Calculated properties

1. tetragonal Co2NiIn3 (P4/mmm, tetragonal): PET-OMat-S (machine-learned potential) bulk modulus 115 GPa
2. Rb2TiClBr5 (I4mm): PET-OMAD-S (machine-learned potential) bulk modulus 14 GPa